Formula & Symmetry & System & Method & Remark & Magnetic moment [Bohr magnetons per atom] \\
\hline
Ga2Fe & Pmmm, orthorhombic & - & HSE06 hybrid DFT & - & 0.00 \\
MgNiO2 & Pmmm & -4.5% uniaxial strain along [001] & DD-RSH-CAM & - & 0.00 \\
Al2Mn7 & P-3m1, trigonal & - & DFT-LDA & - & 0.21 \\
SnNd3N & Pm-3m, cubic & - & HSE06 hybrid DFT & - & 1.97 \\
AuPd4Fe & Pmmm, orthorhombic & - & r2SCAN meta-GGA & - & 0.71 \\
ReVS3Te & P3m1, trigonal & on the lattice of MoReS3Te & HSE06+D3(BJ) & - & 0.05 \\
CrGa2O4 & P-3m1 & - & rVV10+SOC & - & 0.48 \\
Bi2Mn2BaO & P4/mmm, tetragonal & - & HSE06 hybrid DFT & - & 0.00 \\
BiNi2 & Fd-3m, cubic & - & optB88-vdW & - & 0.25 \\
MnBeZn2O4 & I-42m & -2.4% uniaxial strain along [110], other dimensions held & r2SCAN meta-GGA & - & 0.62 \\
CrK2H5 & P4/mmm, tetragonal & - & DFT (PBEsol) & not the ground state & 0.38 \\
TiCuZn & P4mm & on the lattice of TiRhZn & AM05 & - & 0.10 \\
VPb2O4 & I4/mmm, tetragonal & on the lattice of Ba2VO4 & rMS-RPBEl & - & 0.14 \\
A15 AlV3 & - & -0.75% uniaxial strain along [110] & DFT (PBEsol) & - & 0.00 \\
AgRh & Pm-3m, cubic & - & HSE12 & - & 0.61 \\
Ba3Fe2PbO9 & P-3m1 & - & PBEsol+SOC & not the ground state & 0.49 \\